Relaxed structures from a DFT study of interstitial N at the threading edge (a-type) dislocation in SiC (P63mc)

They can include metastable forms and reference structures, such as a clean host or a free molecule. Learned potentials proposed many of the starting structures, and made any amorphous part.

The defect in the perfect supercell (C240NSi240, charge +1, net moment 2 μB), relaxed in r2SCAN:
481
Lattice="15.3883 -15.992 0 15.3883 15.992 0 0 0 10.0766" pbc="T T T"
Si 15.392 -10.652 0.005
Si 18.504 -10.594 0.009
Si 10.773 -7.999 -0.001
Si 13.85 -7.995 0.002
Si 16.927 -7.985 0.004
Si 20.016 -7.971 0.003
Si 6.158 -5.332 0.001
Si 9.237 -5.335 0.001
Si 12.312 -5.333 0.001
Si 15.386 -5.328 0.002
Si 18.462 -5.325 0.001
Si 4.629 -2.668 0.005
Si 7.707 -2.672 0.005
Si 10.779 -2.669 0.002
Si 13.851 -2.666 0.001
Si 16.924 -2.664 -0.001
Si 6.236 -0.003 0.009
Si 9.266 -0.002 0.005
Si 12.323 -0.001 0.001
Si 15.39 0.001 -0.001
Si 4.661 2.689 0.005
Si 7.719 2.669 0.005
Si 10.784 2.665 0.001
Si 6.172 5.345 0.004
Si 9.24 5.331 0
Si 17.03 -13.128 0.108
Si 3.303 -0.013 0.108
C 15.383 15.989 1.838
C 13.848 -13.335 1.874
C 12.311 -10.667 1.886
C 15.39 -10.655 1.894
C 18.476 -10.64 1.9
C 7.694 -7.998 1.887
C 10.772 -8 1.888
C 13.848 -7.996 1.89
C 16.927 -7.991 1.894
C 20.008 -7.985 1.892
C 6.157 -5.333 1.889
C 9.235 -5.335 1.89
C 12.311 -5.333 1.89
C 15.386 -5.33 1.89
C 18.463 -5.328 1.889
C 21.54 -5.327 1.886
C 24.613 -5.334 1.882
C 4.625 -2.668 1.894
C 7.701 -2.669 1.894
C 10.776 -2.668 1.891
C 13.85 -2.666 1.889
C 16.924 -2.665 1.888
C 19.998 -2.664 1.885
C 23.072 -2.666 1.881
C 26.144 -2.672 1.875
C 6.181 -0.004 1.901
C 9.248 -0.002 1.893
C 12.318 -0.001 1.89
C 15.389 0 1.888
C 18.462 0.001 1.885
C 21.535 0.001 1.882
C 24.606 -0.002 1.877
C 27.677 -0.006 1.866
C 4.63 2.671 1.893
C 7.704 2.665 1.893
C 10.778 2.665 1.889
C 13.852 2.666 1.887
C 16.927 2.667 1.886
C 20.002 2.667 1.884
C 23.078 2.666 1.881
C 26.155 2.662 1.877
C 6.161 5.335 1.893
C 9.236 5.33 1.889
C 12.312 5.33 1.886
C 15.388 5.332 1.885
C 18.465 5.333 1.885
C 21.541 5.332 1.884
C 24.62 5.329 1.884
C 7.693 7.997 1.887
C 10.768 7.992 1.884
C 13.847 7.995 1.882
C 16.925 7.998 1.883
C 20.003 7.998 1.886
C 12.3 10.652 1.877
C 15.383 10.661 1.877
C 18.463 10.665 1.885
C 13.832 13.312 1.866
C 16.92 13.329 1.874
C 16.942 -13.273 1.962
C 3.133 -0.015 1.963
Si 15.392 -14.205 2.488
Si 13.85 -11.549 2.514
Si 9.232 -8.886 2.517
Si 12.31 -8.886 2.519
Si 15.386 -8.876 2.525
Si 18.472 -8.867 2.529
Si 21.545 -8.879 2.522
Si 7.696 -6.222 2.52
Si 10.774 -6.222 2.52
Si 13.849 -6.218 2.522
Si 16.925 -6.214 2.522
Si 20.003 -6.212 2.521
Si 23.075 -6.22 2.517
Si 6.164 -3.561 2.524
Si 9.24 -3.558 2.523
Si 12.314 -3.556 2.522
Si 15.387 -3.553 2.521
Si 18.461 -3.552 2.519
Si 21.534 -3.553 2.516
Si 24.605 -3.56 2.511
Si 1.55 -0.891 2.488
Si 7.717 -0.893 2.53
Si 10.783 -0.891 2.524
Si 13.853 -0.89 2.521
Si 16.925 -0.888 2.519
Si 19.997 -0.888 2.516
Si 23.067 -0.89 2.512
Si 26.136 -0.898 2.504
Si 29.21 -0.904 2.482
Si 3.102 1.79 2.539
Si 6.172 1.776 2.527
Si 9.244 1.775 2.524
Si 12.316 1.776 2.52
Si 15.39 1.777 2.518
Si 18.463 1.778 2.516
Si 21.537 1.777 2.514
Si 24.612 1.775 2.51
Si 27.689 1.773 2.502
Si 7.7 4.443 2.523
Si 10.775 4.441 2.52
Si 13.851 4.442 2.517
Si 16.927 4.443 2.516
Si 20.002 4.443 2.515
Si 23.079 4.443 2.514
Si 26.157 4.441 2.513
Si 4.625 4.453 2.527
Si 9.231 7.105 2.518
Si 12.308 7.105 2.515
Si 15.387 7.107 2.514
Si 18.465 7.108 2.516
Si 21.542 7.108 2.517
Si 10.761 9.766 2.513
Si 13.842 9.768 2.51
Si 16.924 9.772 2.513
Si 20.005 9.773 2.518
Si 12.289 12.425 2.504
Si 15.38 12.433 2.502
Si 18.469 12.438 2.513
Si 16.934 -11.504 2.559
Si 4.662 -0.907 2.559
C 15.387 -14.229 4.398
C 13.853 -11.557 4.411
C 16.929 -11.529 4.436
C 9.232 -8.887 4.412
C 12.311 -8.89 4.414
C 15.387 -8.885 4.42
C 18.467 -8.878 4.421
C 21.542 -8.884 4.416
C 7.694 -6.22 4.415
C 10.772 -6.223 4.415
C 13.849 -6.222 4.416
C 16.925 -6.219 4.417
C 20.001 -6.216 4.415
C 23.075 -6.221 4.411
C 6.157 -3.555 4.42
C 9.236 -3.557 4.418
C 12.312 -3.557 4.416
C 15.387 -3.555 4.415
C 18.461 -3.554 4.413
C 21.535 -3.554 4.41
C 24.608 -3.559 4.404
C 1.526 -0.883 4.398
C 4.638 -0.898 4.436
C 7.705 -0.891 4.422
C 10.778 -0.892 4.417
C 13.852 -0.89 4.415
C 16.925 -0.889 4.413
C 19.999 -0.889 4.41
C 23.071 -0.891 4.406
C 26.142 -0.896 4.397
C 29.208 -0.905 4.371
C 3.089 1.782 4.422
C 6.16 1.775 4.423
C 9.238 1.775 4.418
C 12.314 1.776 4.415
C 15.389 1.777 4.413
C 18.464 1.777 4.411
C 21.54 1.777 4.408
C 24.616 1.774 4.405
C 27.694 1.771 4.399
C 4.618 4.444 4.423
C 7.695 4.441 4.418
C 10.773 4.441 4.414
C 13.85 4.442 4.412
C 16.926 4.443 4.411
C 20.003 4.444 4.41
C 23.08 4.442 4.409
C 26.159 4.439 4.408
C 9.229 7.105 4.412
C 12.308 7.107 4.41
C 15.387 7.109 4.409
C 18.464 7.11 4.41
C 21.541 7.109 4.411
C 10.762 9.768 4.407
C 13.844 9.773 4.405
C 16.924 9.776 4.408
C 20.002 9.777 4.412
C 12.293 12.429 4.397
C 15.381 12.439 4.399
C 18.463 12.445 4.411
Si 30.733 -0.025 4.929
Si 13.844 -13.331 5.019
Si 16.935 -13.313 5.011
Si 12.309 -10.665 5.034
Si 7.693 -7.997 5.037
Si 10.771 -7.999 5.037
Si 13.847 -7.996 5.041
Si 16.926 -7.992 5.043
Si 20.006 -7.99 5.041
Si 6.156 -5.333 5.04
Si 9.234 -5.334 5.04
Si 12.31 -5.333 5.04
Si 15.386 -5.33 5.04
Si 18.462 -5.329 5.039
Si 21.538 -5.329 5.036
Si 24.611 -5.335 5.031
Si 7.7 -2.668 5.043
Si 10.776 -2.668 5.041
Si 13.85 -2.666 5.039
Si 16.924 -2.665 5.038
Si 19.998 -2.665 5.035
Si 23.07 -2.667 5.031
Si 26.141 -2.674 5.023
Si 3.095 -0.001 5.011
Si 9.244 -0.002 5.043
Si 12.316 -0.001 5.04
Si 15.389 0 5.037
Si 18.461 0.001 5.035
Si 21.534 0 5.032
Si 24.604 -0.003 5.025
Si 27.671 -0.007 5.005
Si 4.628 2.67 5.05
Si 7.702 2.665 5.043
Si 10.777 2.664 5.039
Si 13.852 2.665 5.037
Si 16.926 2.666 5.035
Si 20.001 2.666 5.034
Si 23.076 2.666 5.031
Si 26.151 2.664 5.027
Si 6.16 5.334 5.042
Si 9.235 5.329 5.039
Si 12.312 5.329 5.036
Si 15.388 5.33 5.034
Si 18.464 5.331 5.034
Si 21.54 5.332 5.034
Si 24.618 5.33 5.033
Si 7.692 7.995 5.037
Si 10.767 7.991 5.033
Si 13.847 7.993 5.032
Si 16.925 7.995 5.032
Si 20.002 7.997 5.035
Si 12.299 10.651 5.025
Si 15.383 10.657 5.027
Si 18.463 10.662 5.033
Si 13.829 13.308 5.005
Si 16.921 13.325 5.019
Si 15.385 -10.656 5.051
Si 18.474 -10.649 5.052
Si 4.622 -2.671 5.05
Si 6.173 -0.001 5.052
N 30.683 -0.054 6.767
C 13.863 -13.353 6.917
C 16.917 -13.345 6.898
C 12.315 -10.673 6.923
C 15.388 -10.674 6.939
C 18.466 -10.664 6.935
C 7.693 -7.996 6.925
C 10.773 -8.002 6.926
C 13.849 -8.002 6.93
C 16.926 -7.998 6.931
C 20.003 -7.994 6.928
C 6.152 -5.328 6.928
C 9.233 -5.334 6.928
C 12.31 -5.335 6.928
C 15.386 -5.333 6.928
C 18.462 -5.331 6.927
C 21.538 -5.33 6.923
C 24.611 -5.335 6.919
C 4.608 -2.66 6.939
C 7.695 -2.667 6.931
C 10.774 -2.668 6.929
C 13.849 -2.667 6.928
C 16.924 -2.666 6.926
C 19.998 -2.666 6.923
C 23.071 -2.668 6.919
C 26.142 -2.674 6.911
C 3.058 -0.001 6.898
C 6.156 0 6.935
C 9.239 -0.002 6.93
C 12.314 -0.002 6.927
C 15.388 0 6.926
C 18.462 0 6.923
C 21.536 -0.001 6.92
C 24.609 -0.005 6.913
C 27.685 -0.018 6.894
C 4.62 2.666 6.942
C 7.699 2.665 6.932
C 10.776 2.665 6.928
C 13.852 2.666 6.925
C 16.927 2.667 6.924
C 20.002 2.667 6.922
C 23.079 2.665 6.92
C 26.158 2.659 6.917
C 6.158 5.332 6.931
C 9.234 5.33 6.927
C 12.312 5.331 6.924
C 15.389 5.332 6.923
C 18.465 5.333 6.923
C 21.542 5.333 6.923
C 24.621 5.328 6.922
C 7.691 7.995 6.925
C 10.768 7.993 6.921
C 13.847 7.997 6.92
C 16.925 8 6.921
C 20.002 8.001 6.924
C 12.299 10.657 6.913
C 15.382 10.665 6.917
C 18.459 10.672 6.923
C 13.826 13.326 6.894
C 16.912 13.352 6.917
Si 1.452 0.837 7.338
Si 26.146 -4.451 7.548
Si 24.603 -1.782 7.547
Si 27.669 -1.793 7.54
Si 23.069 0.888 7.55
Si 26.136 0.885 7.542
Si 29.182 0.879 7.525
Si 13.834 11.533 7.543
Si 15.353 14.172 7.525
Si 15.4 -12.453 7.566
Si 12.306 -12.447 7.553
Si 18.474 -12.44 7.568
Si 10.771 -9.778 7.555
Si 13.85 -9.777 7.561
Si 16.929 -9.771 7.564
Si 20.011 -9.766 7.564
Si 9.233 -7.111 7.558
Si 12.31 -7.111 7.559
Si 15.387 -7.108 7.561
Si 18.465 -7.105 7.56
Si 21.543 -7.104 7.558
Si 4.615 -4.44 7.561
Si 7.696 -4.445 7.56
Si 10.773 -4.445 7.56
Si 13.848 -4.443 7.559
Si 16.924 -4.442 7.559
Si 19.999 -4.441 7.556
Si 23.074 -4.444 7.553
Si 3.072 -1.761 7.566
Si 6.16 -1.777 7.564
Si 9.238 -1.779 7.562
Si 12.313 -1.778 7.56
Si 15.387 -1.777 7.558
Si 18.46 -1.776 7.556
Si 21.533 -1.777 7.553
Si 4.621 0.894 7.569
Si 7.707 0.889 7.565
Si 10.78 0.888 7.56
Si 13.852 0.888 7.558
Si 16.925 0.89 7.556
Si 19.998 0.89 7.553
Si 6.168 3.559 7.566
Si 9.241 3.554 7.56
Si 12.315 3.554 7.557
Si 15.389 3.554 7.555
Si 18.464 3.555 7.554
Si 21.539 3.556 7.553
Si 24.615 3.553 7.551
Si 7.698 6.221 7.559
Si 10.773 6.217 7.556
Si 13.85 6.218 7.554
Si 16.926 6.22 7.554
Si 20.002 6.221 7.554
Si 23.08 6.219 7.555
Si 9.229 8.881 7.554
Si 12.305 8.877 7.551
Si 15.386 8.882 7.551
Si 18.462 8.888 7.554
Si 21.542 8.885 7.557
Si 16.918 11.551 7.552
C 1.032 0.595 9.031
C 12.317 -12.447 9.444
C 10.774 -9.778 9.45
C 26.146 -4.453 9.442
C 23.077 -4.44 9.447
C 21.533 -1.776 9.447
C 24.602 -1.78 9.441
C 27.663 -1.797 9.434
C 16.925 0.89 9.45
C 19.996 0.891 9.447
C 23.061 0.89 9.443
C 26.11 0.885 9.434
C 29.121 0.863 9.411
C 15.39 3.556 9.45
C 18.465 3.557 9.448
C 21.54 3.556 9.447
C 24.618 3.554 9.445
C 10.774 6.216 9.45
C 13.851 6.219 9.448
C 16.927 6.222 9.448
C 20.003 6.222 9.449
C 23.082 6.219 9.449
C 9.232 8.882 9.448
C 12.302 8.87 9.444
C 15.387 8.884 9.445
C 18.464 8.889 9.448
C 13.821 11.51 9.434
C 16.924 11.56 9.444
C 15.308 14.127 9.411
C 15.419 -12.455 9.465
C 18.541 -12.339 9.46
C 13.851 -9.778 9.455
C 16.933 -9.764 9.459
C 20.034 -9.734 9.457
C 9.234 -7.112 9.452
C 12.311 -7.111 9.453
C 15.386 -7.106 9.455
C 18.467 -7.102 9.455
C 21.551 -7.094 9.452
C 4.616 -4.439 9.454
C 7.697 -4.446 9.455
C 10.774 -4.446 9.454
C 13.848 -4.443 9.454
C 16.924 -4.441 9.453
C 20 -4.439 9.451
C 6.169 -1.778 9.46
C 9.242 -1.779 9.457
C 12.314 -1.778 9.454
C 15.387 -1.776 9.452
C 18.46 -1.775 9.45
C 3.08 -1.743 9.465
C 4.742 0.901 9.461
C 7.745 0.892 9.458
C 10.792 0.889 9.454
C 13.856 0.889 9.452
C 6.186 3.569 9.458
C 9.248 3.556 9.454
C 12.318 3.555 9.451
C 7.705 6.225 9.453
C 21.543 8.885 9.451
C 2.041 1.177 9.744
Si 30.545 -0.134 10.048
Si 13.852 -13.341 10.064
Si 12.311 -10.665 10.074
Si 7.694 -7.997 10.075
Si 21.54 -5.323 10.074
Si 24.609 -5.337 10.07
Si 19.996 -2.663 10.074
Si 23.066 -2.667 10.069
Si 26.128 -2.681 10.063
Si 18.46 0.001 10.074
Si 21.527 0.001 10.07
Si 24.584 -0.004 10.065
Si 27.611 -0.02 10.056
Si 13.854 2.665 10.075
Si 16.927 2.667 10.074
Si 20 2.667 10.072
Si 23.074 2.666 10.069
Si 26.15 2.663 10.066
Si 12.314 5.33 10.074
Si 15.39 5.331 10.073
Si 18.465 5.332 10.073
Si 21.541 5.332 10.072
Si 24.619 5.33 10.072
Si 7.695 8 10.075
Si 10.766 7.987 10.072
Si 13.847 7.992 10.07
Si 16.926 7.996 10.071
Si 20.004 7.998 10.073
Si 12.288 10.635 10.066
Si 15.381 10.656 10.066
Si 18.464 10.663 10.073
Si 13.788 13.262 10.057
Si 16.917 13.336 10.064

The defect in the perfect supercell (C240NSi240, charge +3), relaxed in r2SCAN:
481
Lattice="15.3883 -15.992 0 15.3883 15.992 0 0 0 10.0766" pbc="T T T"
Si 15.377 -10.621 0.005
Si 18.49 -10.59 0.008
Si 10.77 -7.994 -0.001
Si 13.845 -7.982 0.001
Si 16.925 -7.974 0.003
Si 20.011 -7.973 0.002
Si 6.166 -5.343 0.001
Si 9.239 -5.335 0.001
Si 12.312 -5.327 0
Si 15.386 -5.322 0.001
Si 18.463 -5.321 0
Si 4.648 -2.696 0.005
Si 7.714 -2.677 0.004
Si 10.78 -2.668 0.001
Si 13.851 -2.663 0
Si 30.53 -0.143 0.022
Si 6.231 -0.015 0.008
Si 9.26 -0.004 0.004
Si 12.32 -0.001 0
Si 4.661 2.69 0.013
Si 7.716 2.671 0.004
Si 10.782 2.666 0
Si 6.171 5.344 0.004
Si 9.239 5.332 0
Si 16.983 -13.031 0.137
Si 3.363 -0.101 0.138
C 13.842 -13.325 1.876
C 12.308 -10.661 1.886
C 15.385 -10.651 1.893
C 18.469 -10.648 1.896
C 10.771 -7.997 1.887
C 13.846 -7.992 1.889
C 16.926 -7.99 1.892
C 20.006 -7.989 1.89
C 6.158 -5.337 1.888
C 9.234 -5.334 1.889
C 12.31 -5.33 1.889
C 15.386 -5.328 1.889
C 18.464 -5.328 1.888
C 21.541 -5.329 1.885
C 24.616 -5.333 1.882
C 4.625 -2.674 1.893
C 7.7 -2.67 1.892
C 10.774 -2.666 1.889
C 13.85 -2.665 1.888
C 16.925 -2.664 1.887
C 20.001 -2.664 1.885
C 23.076 -2.666 1.881
C 26.15 -2.67 1.875
C 6.17 -0.005 1.896
C 9.242 -0.001 1.891
C 12.314 0 1.888
C 15.389 0.001 1.887
C 18.464 0.001 1.885
C 21.54 0 1.883
C 24.615 -0.001 1.878
C 27.691 -0.007 1.888
C 30.763 -0.008 1.876
C 4.623 2.668 1.893
C 7.699 2.665 1.891
C 10.775 2.666 1.888
C 13.85 2.666 1.886
C 16.927 2.666 1.885
C 20.003 2.666 1.884
C 23.08 2.664 1.882
C 26.157 2.662 1.879
C 6.157 5.333 1.891
C 9.234 5.331 1.888
C 12.311 5.331 1.886
C 15.388 5.331 1.885
C 18.465 5.331 1.885
C 21.543 5.329 1.885
C 24.62 5.328 1.885
C 7.693 7.996 1.886
C 10.77 7.994 1.884
C 13.848 7.995 1.883
C 16.925 7.996 1.884
C 20.004 7.994 1.885
C 23.083 7.992 1.887
C 12.306 10.657 1.879
C 15.384 10.66 1.879
C 18.466 10.658 1.885
C 13.84 13.322 1.888
C 16.926 13.318 1.876
C 16.93 -13.289 1.959
C 3.114 -0.018 1.959
Si 15.367 -14.194 2.501
Si 13.84 -11.534 2.518
Si 9.232 -8.885 2.518
Si 12.306 -8.877 2.519
Si 15.383 -8.863 2.525
Si 18.469 -8.861 2.526
Si 21.545 -8.877 2.521
Si 7.7 -6.226 2.52
Si 10.774 -6.219 2.52
Si 13.848 -6.211 2.521
Si 16.925 -6.207 2.522
Si 20.002 -6.21 2.52
Si 23.075 -6.22 2.516
Si 6.173 -3.57 2.525
Si 9.243 -3.559 2.522
Si 12.315 -3.553 2.521
Si 21.534 -3.553 2.516
Si 24.603 -3.562 2.511
Si 15.388 -3.549 2.52
Si 18.462 -3.549 2.518
Si 1.547 -0.918 2.501
Si 7.719 -0.897 2.527
Si 10.783 -0.891 2.522
Si 13.853 -0.888 2.52
Si 16.925 -0.887 2.518
Si 19.998 -0.887 2.516
Si 23.068 -0.891 2.512
Si 26.131 -0.901 2.504
Si 29.201 -0.91 2.482
Si 3.106 1.792 2.546
Si 6.175 1.777 2.527
Si 9.245 1.776 2.522
Si 12.316 1.776 2.52
Si 15.389 1.777 2.518
Si 18.463 1.777 2.517
Si 21.536 1.777 2.515
Si 24.609 1.777 2.511
Si 27.684 1.784 2.505
Si 7.701 4.445 2.522
Si 10.776 4.441 2.519
Si 13.851 4.44 2.517
Si 16.926 4.44 2.517
Si 20.002 4.441 2.516
Si 23.077 4.442 2.515
Si 26.153 4.446 2.514
Si 4.626 4.457 2.527
Si 9.232 7.107 2.518
Si 12.309 7.103 2.516
Si 15.387 7.102 2.515
Si 18.466 7.103 2.516
Si 21.544 7.104 2.517
Si 10.761 9.765 2.512
Si 13.844 9.763 2.511
Si 16.928 9.764 2.514
Si 20.01 9.763 2.518
Si 12.284 12.421 2.504
Si 15.388 12.421 2.505
Si 18.477 12.421 2.517
Si 16.925 -11.487 2.562
Si 4.672 -0.922 2.562
C 15.367 -14.235 4.387
C 13.849 -11.552 4.412
C 16.921 -11.537 4.435
C 9.234 -8.889 4.412
C 12.31 -8.886 4.413
C 15.386 -8.882 4.418
C 18.464 -8.881 4.418
C 21.541 -8.884 4.415
C 7.695 -6.223 4.414
C 10.772 -6.221 4.414
C 13.848 -6.219 4.415
C 16.925 -6.217 4.415
C 20.002 -6.218 4.413
C 23.078 -6.22 4.41
C 6.158 -3.558 4.418
C 9.235 -3.557 4.416
C 12.311 -3.555 4.415
C 15.387 -3.553 4.414
C 18.463 -3.553 4.412
C 21.539 -3.554 4.41
C 24.614 -3.557 4.405
C 1.512 -0.898 4.386
C 4.626 -0.901 4.435
C 7.698 -0.892 4.419
C 10.774 -0.89 4.415
C 13.85 -0.889 4.413
C 16.926 -0.888 4.412
C 20.003 -0.889 4.41
C 23.081 -0.891 4.406
C 26.165 -0.9 4.397
N 29.213 -0.903 4.362
C 3.078 1.776 4.423
C 6.155 1.774 4.42
C 9.234 1.776 4.416
C 12.311 1.777 4.413
C 15.388 1.777 4.412
C 18.465 1.777 4.411
C 21.542 1.776 4.409
C 24.62 1.773 4.406
C 27.708 1.759 4.401
C 4.614 4.442 4.42
C 7.694 4.442 4.416
C 10.771 4.442 4.413
C 13.849 4.443 4.411
C 16.926 4.443 4.411
C 20.003 4.443 4.41
C 23.082 4.44 4.41
C 26.163 4.434 4.409
C 9.231 7.108 4.412
C 12.309 7.108 4.41
C 15.386 7.109 4.41
C 18.464 7.11 4.41
C 21.543 7.106 4.411
C 10.768 9.775 4.406
C 13.845 9.775 4.406
C 16.922 9.779 4.408
C 20.004 9.772 4.412
C 12.303 12.448 4.397
C 18.464 12.438 4.412
C 15.378 12.455 4.401
Si 13.838 -13.316 5.031
Si 16.923 -13.316 5.007
Si 12.302 -10.655 5.036
Si 15.376 -10.645 5.048
Si 18.475 -10.646 5.047
Si 10.768 -7.995 5.037
Si 13.844 -7.988 5.04
Si 16.925 -7.986 5.041
Si 20.007 -7.988 5.039
Si 6.159 -5.34 5.039
Si 9.235 -5.334 5.039
Si 12.31 -5.328 5.039
Si 15.386 -5.325 5.039
Si 18.463 -5.325 5.038
Si 21.539 -5.329 5.036
Si 24.612 -5.336 5.033
Si 4.625 -2.685 5.048
Si 7.703 -2.671 5.042
Si 10.776 -2.666 5.04
Si 13.85 -2.664 5.038
Si 16.925 -2.663 5.037
Si 19.999 -2.664 5.035
Si 23.07 -2.668 5.032
Si 26.138 -2.677 5.032
Si 3.086 -0.01 5.007
Si 6.175 -0.001 5.047
Si 9.244 -0.001 5.04
Si 12.316 0 5.038
Si 15.389 0.001 5.037
Si 18.462 0.001 5.035
Si 21.535 0.001 5.033
Si 24.604 0.001 5.03
Si 27.649 0.008 5.022
Si 30.748 -0.017 4.955
Si 4.63 2.672 5.044
Si 7.705 2.668 5.04
Si 10.778 2.665 5.038
Si 13.852 2.664 5.037
Si 16.926 2.665 5.035
Si 20 2.665 5.034
Si 23.073 2.666 5.033
Si 26.145 2.666 5.032
Si 6.163 5.336 5.04
Si 9.238 5.331 5.037
Si 12.313 5.328 5.036
Si 15.388 5.327 5.035
Si 18.463 5.328 5.035
Si 21.539 5.329 5.035
Si 24.615 5.329 5.035
Si 7.694 7.997 5.036
Si 10.771 7.992 5.034
Si 13.848 7.988 5.033
Si 16.924 7.99 5.034
Si 20.004 7.99 5.036
Si 23.081 7.992 5.037
Si 12.304 10.648 5.03
Si 15.382 10.648 5.032
Si 18.467 10.65 5.035
Si 13.831 13.279 5.022
Si 16.931 13.311 5.03
C 30.688 -0.052 6.797
C 13.847 -13.329 6.923
C 16.913 -13.333 6.91
C 12.309 -10.662 6.924
C 15.385 -10.663 6.935
C 18.462 -10.662 6.931
C 7.694 -7.998 6.925
C 10.771 -7.997 6.925
C 13.848 -7.996 6.928
C 16.925 -7.994 6.929
C 20.002 -7.995 6.927
C 6.156 -5.333 6.927
C 9.233 -5.333 6.927
C 12.31 -5.331 6.927
C 15.386 -5.33 6.927
C 18.463 -5.33 6.926
C 21.539 -5.331 6.923
C 24.614 -5.334 6.92
C 4.615 -2.668 6.935
C 7.696 -2.668 6.929
C 10.773 -2.667 6.928
C 13.849 -2.665 6.926
C 16.925 -2.665 6.925
C 20 -2.666 6.923
C 23.074 -2.668 6.92
C 26.146 -2.673 6.916
C 3.066 -0.01 6.91
C 6.155 -0.003 6.932
C 9.235 -0.002 6.928
C 12.312 0 6.926
C 15.388 0 6.925
C 18.464 0 6.923
C 21.539 -0.001 6.921
C 24.612 -0.005 6.916
C 27.686 -0.019 6.891
C 4.615 2.664 6.937
C 7.695 2.665 6.929
C 10.773 2.665 6.926
C 13.85 2.666 6.925
C 16.926 2.666 6.923
C 20.003 2.665 6.922
C 23.08 2.664 6.921
C 26.159 2.661 6.919
C 6.155 5.331 6.929
C 9.232 5.33 6.926
C 12.31 5.331 6.924
C 15.388 5.331 6.923
C 18.465 5.331 6.923
C 21.543 5.33 6.923
C 24.621 5.328 6.922
C 7.691 7.995 6.924
C 10.768 7.994 6.922
C 13.847 7.996 6.921
C 16.926 7.997 6.922
C 20.004 7.995 6.924
C 12.301 10.657 6.916
C 15.384 10.663 6.919
C 18.465 10.66 6.923
C 13.827 13.325 6.891
C 16.924 13.325 6.923
Si 1.464 0.844 7.254
Si 18.475 -12.428 7.546
Si 26.146 -4.454 7.55
Si 24.602 -1.782 7.549
Si 27.671 -1.793 7.54
Si 4.631 0.89 7.546
Si 26.133 0.888 7.539
Si 29.195 0.887 7.51
Si 13.836 11.527 7.54
Si 15.366 14.179 7.51
Si 12.296 -12.43 7.551
Si 15.381 -12.429 7.553
Si 10.764 -9.769 7.555
Si 13.84 -9.764 7.558
Si 16.926 -9.76 7.559
Si 20.012 -9.763 7.557
Si 9.232 -7.109 7.557
Si 12.307 -7.103 7.558
Si 15.385 -7.1 7.559
Si 18.465 -7.1 7.559
Si 21.543 -7.104 7.556
Si 4.621 -4.456 7.557
Si 7.699 -4.448 7.559
Si 10.773 -4.442 7.559
Si 13.848 -4.439 7.558
Si 16.924 -4.438 7.558
Si 20 -4.439 7.556
Si 23.074 -4.444 7.553
Si 3.083 -1.789 7.553
Si 6.167 -1.784 7.559
Si 9.241 -1.779 7.56
Si 12.314 -1.776 7.558
Si 15.387 -1.775 7.557
Si 18.461 -1.775 7.556
Si 21.533 -1.777 7.553
Si 7.709 0.89 7.558
Si 10.78 0.889 7.558
Si 13.852 0.889 7.557
Si 16.925 0.889 7.556
Si 19.997 0.889 7.554
Si 23.067 0.889 7.551
Si 6.17 3.561 7.561
Si 9.242 3.555 7.558
Si 12.315 3.553 7.556
Si 15.389 3.552 7.555
Si 18.463 3.553 7.555
Si 21.537 3.554 7.554
Si 24.61 3.556 7.552
Si 7.7 6.222 7.557
Si 10.774 6.216 7.555
Si 13.85 6.214 7.554
Si 16.926 6.214 7.554
Si 20.003 6.215 7.555
Si 23.078 6.218 7.555
Si 9.23 8.88 7.554
Si 12.306 8.873 7.551
Si 15.387 8.873 7.552
Si 18.466 8.875 7.554
Si 21.544 8.878 7.556
Si 16.928 11.533 7.551
C 1.147 0.661 9.101
C 12.313 -12.438 9.445
C 18.515 -12.383 9.448
C 10.77 -9.774 9.45
C 20.002 -4.44 9.45
C 23.079 -4.442 9.447
C 26.153 -4.448 9.443
C 18.463 -1.776 9.45
C 21.538 -1.776 9.447
C 24.611 -1.779 9.443
C 27.683 -1.786 9.437
C 4.69 0.902 9.448
C 16.926 0.89 9.45
C 20.001 0.889 9.448
C 23.074 0.889 9.445
C 26.141 0.886 9.438
C 29.177 0.888 9.42
C 15.389 3.555 9.449
C 18.465 3.554 9.449
C 21.542 3.554 9.448
C 24.62 3.552 9.446
C 10.773 6.218 9.449
C 13.85 6.219 9.448
C 16.927 6.219 9.448
C 20.004 6.218 9.449
C 23.082 6.217 9.449
C 9.232 8.883 9.448
C 12.307 8.879 9.445
C 15.388 8.884 9.446
C 18.465 8.883 9.448
C 13.838 11.534 9.438
C 16.929 11.551 9.444
C 15.359 14.162 9.419
C 15.402 -12.438 9.462
C 13.843 -9.769 9.452
C 16.928 -9.763 9.456
C 20.022 -9.753 9.453
C 9.233 -7.11 9.451
C 12.308 -7.107 9.452
C 15.385 -7.104 9.453
C 18.466 -7.103 9.453
C 21.547 -7.101 9.45
C 4.618 -4.451 9.452
C 7.697 -4.447 9.453
C 10.772 -4.443 9.453
C 13.848 -4.441 9.452
C 16.925 -4.44 9.452
C 3.086 -1.766 9.462
C 6.165 -1.782 9.456
C 9.238 -1.778 9.454
C 12.312 -1.777 9.453
C 15.387 -1.776 9.451
C 7.722 0.893 9.453
C 10.781 0.89 9.452
C 13.852 0.89 9.451
C 6.173 3.563 9.456
C 9.241 3.556 9.452
C 12.314 3.555 9.45
C 7.7 6.223 9.452
C 21.544 8.881 9.451
C 2.019 1.164 9.861
Si 13.836 -13.315 10.074
Si 12.302 -10.653 10.075
Si 7.696 -8 10.075
Si 23.083 -7.992 10.075
Si 21.538 -5.325 10.074
Si 24.609 -5.337 10.07
Si 16.924 -2.661 10.075
Si 19.997 -2.663 10.073
Si 23.067 -2.668 10.07
Si 26.132 -2.68 10.063
Si 15.39 0.001 10.075
Si 18.461 0.001 10.074
Si 21.531 0 10.071
Si 24.594 -0.005 10.066
Si 27.636 -0.017 10.063
Si 13.853 2.665 10.075
Si 16.927 2.665 10.074
Si 20 2.665 10.073
Si 23.074 2.666 10.071
Si 26.149 2.67 10.067
Si 12.313 5.329 10.074
Si 15.389 5.328 10.073
Si 18.465 5.328 10.073
Si 21.541 5.329 10.073
Si 24.617 5.332 10.073
Si 10.768 7.99 10.072
Si 13.848 7.989 10.071
Si 16.928 7.989 10.072
Si 20.007 7.99 10.074
Si 12.293 10.643 10.067
Si 15.388 10.649 10.067
Si 18.47 10.648 10.074
Si 13.804 13.281 10.063
Si 16.932 13.309 10.073
